Computed values

bare Si(001)-2×1, band of the Ge-H stretch of GeH bonded to three Si (one mode per cell) at the reacting site after the step SiH3CH3(g) → SiH2CH3* + H* (at neighbouring atoms of two dimers in one row (bare Ge and bare Ge)), cell covering 2.4 square nanometres by r²SCAN+rVV10 (remark: not checked against measurements; this method's intensities are noisy on Si and Ge, and weak ones by twofold or more; the product may have lower forms) => infrared intensity I⊥ (per cell, field perpendicular to the surface plane) 19 km/mol
low-density non-crystalline InGaZnO4 (mass density 5.53 g/cm³), O atom (neighbours Zn at 2.00 Å (which has 4 O), Zn at 2.00 Å (4 O), Zn at 2.06 Å (4 O), Zn at 2.15 Å (4 O), Zn at 2.31 Å (4 O)), pristine, quenched model 4, 1 eV broadening, energies calibrated against the measured ZnO peak by r²SCAN with half a core hole (remark: such values missed their lab check; a learned potential made the glass) => photon energy at which the O K-edge absorption cross section first reaches 0.25 Mb 532.24 eV, centre of gravity of the oxygen K-edge X-ray absorption spectrum over 528–548 eV 538.58 eV, E_peak (O K-edge XAS, peak 1 of 3) 534.4 eV, energy position of oxygen K-edge XANES peak 2 of 3 536.5 eV, energy of the 3rd of 3 peaks in the O K-edge XAS spectrum 538.6 eV
bilayer-stepped 4H-SiC(000-1), otherwise H-saturated, reaction SiH2(g) → SiH2* (addition to dangling bonds; the Si atom bridges the two sites) at two neighbouring atoms of a step's edge (bare Si and bare Si), cell cross-section 2.62 nm² parallel to the surface by r²SCAN+rVV10 (remark: this method missed its lab check on barriers; a spin crossing wasn't calculated; the saddle may be that of another motion) => ΔE‡ (from the adsorbed state) 0.02 eV, reverse reaction barrier 1.51 eV
reaction TaN* → Ta* + N* on N-terminated ε-TaN(10-11) by harmonic transition-state theory on RPBE//rev-vdW-DF2 (remark: the barrier may be far too high, as the path may not begin at the reactant's lowest pose) => log10 of the forward rate coefficient in s⁻¹ at 200 °C -5.7, log10 of the forward rate coefficient in s⁻¹ at 300 °C -2.4, log10 of the forward rate coefficient in s⁻¹ at 400 °C -0.1, log10 of the backward rate constant in site⁻¹ s⁻¹ at 300 °C and unit coverages 8.7
amorphous SiO2 with 4.1 OH per nm², reaction [C11H19O2]* + RuO4 → [C11H19O2]O2RuO2* at a full inhibitor layer of 2,2,6,6-tetramethyl-3,5-heptanedione (enol) (bound by Hthd + OH* → C11H19O2* + H2O; 1.4 per nm²), less one molecule per cell,, 1.45 nm² cell, gas at 10 Pa by transition-state theory on optB88-vdW//r²SCAN+rVV10 (remark: not checked against measurements; an unconfirmed saddle; one patch of a glass that a learned potential made; other bonds change too; the product can fall back, so it assumes a further step that takes 1 s; the slab has a lower form; with estimated vibrations) => log10 of the site-normalised net rate (s⁻¹) at 150 °C, parallel reactions not considered 1.6, log10 of the site-normalised net rate (s⁻¹) at 250 °C, parallel reactions not considered -0.9, log10 of the site-normalised net rate (s⁻¹) at 350 °C, parallel reactions not considered -2.7
In-Ga-O in the amorphous phase (In:Ga at. ratio 3:1), O atom (bonded to 3 In and 1 Ga; 2.52 Å from the defect) at interstitial H (charge -1; as a hydroxyl; nearest metals Ga at 2.5 Å, Ga at 2.5 Å, In at 2.5 Å, In at 2.6 Å and In at 2.7 Å) by HSE06 on r²SCAN geometries (remark: such values missed their lab check; a learned potential made the glass; metals trap two of the electrons, and in HSE06 such forms are almost never as stable as charge +1) => oxygen-17 quadrupolar coupling C_Q -2.10 MHz
interstitial Li in amorphous In2O3, defect charge +1, ensemble average over cells by r²SCAN (remark: a learned potential made the glass) => Bader charge of Li at the start of migration 0.88 e, M_tot at the migration IS 0 μB, dNN(Li) in the initial state of migration 1.82 Å, host strain energy at the start of the migration path 0.95 eV
amorphous In-Ga-Zn-O (In:Ga:Zn = 4:1:1), O atom (neighbours Ga at 1.89 Å (which has 4 O), Zn at 2.08 Å (4 O), In at 2.14 Å (6 O), In at 2.40 Å (6 O)), pristine, quenched model 3, 1 eV broadening, energies calibrated against the measured ZnO peak by r²SCAN with a full core hole (remark: such values missed their lab check; a learned potential made the glass) => photon energy at which the O K-edge absorption cross section first reaches 0.25 Mb 532.38 eV, centre of gravity of the oxygen K-edge X-ray absorption spectrum over 528–548 eV 538.14 eV, E_peak (O K-edge XAS, peak 1 of 2) 534.4 eV, energy position of oxygen K-edge XANES peak 2 of 2 540.6 eV